First-principles data

ordered GeS$_{0.25}$Te$_{0.75}$ [R3m] | SevenNet-0 (machine-learned potential) | elastic stiffness c44 13.26 GPa | Poisson's ratio from the Hill-averaged bulk and shear moduli 0.279 | v$_{L}$ (polycrystal) 2.644 km s⁻¹ | speed of sound (shear waves, polycrystal) 1.463 km s⁻¹ | elastic-constant Debye temperature T$_{D}$ 160.2 K
Ta2W3Al2 [R-3m] | PET-OMat-S (machine-learned potential) | elastic stiffness c44 25.00 GPa | Poisson's ratio from the Hill-averaged bulk and shear moduli 0.395 | v$_{L}$ (polycrystal) 4.295 km s⁻¹ | speed of sound (shear waves, polycrystal) 1.788 km s⁻¹ | elastic-constant Debye temperature T$_{D}$ 236.7 K
half-Heusler TiNiGe [F-43m] | GGA-PBEsol | elastic stiffness c44 99.94 GPa | Poisson's ratio from the Hill-averaged bulk and shear moduli 0.263 | v$_{L}$ (polycrystal) 6.422 km s⁻¹ | speed of sound (shear waves, polycrystal) 3.644 km s⁻¹ | elastic-constant Debye temperature T$_{D}$ 493.9 K
Pd$_{10}$AlGaAs$_{2}$ [I4/mmm] | SevenNet-l3i5 (machine-learned potential) | elastic stiffness c44 62.83 GPa | Poisson's ratio from the Hill-averaged bulk and shear moduli 0.359 | v$_{L}$ (polycrystal) 4.731 km s⁻¹ | speed of sound (shear waves, polycrystal) 2.218 km s⁻¹ | elastic-constant Debye temperature T$_{D}$ 295.8 K
RbCaSbBr$_{6}$ [P312] | PET-MAD-S 1.6 (machine-learned potential) | elastic stiffness c44 5.83 GPa | Poisson's ratio from the Hill-averaged bulk and shear moduli 0.325 | v$_{L}$ (polycrystal) 2.209 km s⁻¹ | speed of sound (shear waves, polycrystal) 1.124 km s⁻¹ | elastic-constant Debye temperature T$_{D}$ 110.0 K
V$_{4}$Fe$_{5}$Ge [P4/mmm] | PET-OMat-S (machine-learned potential) | elastic stiffness c44 76.20 GPa | Poisson's ratio from the Hill-averaged bulk and shear moduli 0.364 | v$_{L}$ (polycrystal) 5.796 km s⁻¹ | speed of sound (shear waves, polycrystal) 2.678 km s⁻¹ | elastic-constant Debye temperature T$_{D}$ 393.4 K
Fe$_{7}$Pt$_{3}$PdNi$_{3}$ [P4mm], fixed Fe$_{7}$Co$_{3}$PdNi$_{3}$ cell | PET-OMat-S (machine-learned potential) | elastic stiffness c44 193.1 GPa | Poisson's ratio from the Hill-averaged bulk and shear moduli 0.334 | v$_{L}$ (polycrystal) 5.924 km s⁻¹ | speed of sound (shear waves, polycrystal) 2.958 km s⁻¹ | elastic-constant Debye temperature T$_{D}$ 434.7 K
CoAu$_{2}$PdIn [P3m1] | MACE-MPA-0 (machine-learned potential) | elastic stiffness c44 20.34 GPa | Poisson's ratio from the Hill-averaged bulk and shear moduli 0.397 | v$_{L}$ (polycrystal) 3.266 km s⁻¹ | speed of sound (shear waves, polycrystal) 1.351 km s⁻¹ | elastic-constant Debye temperature T$_{D}$ 172.0 K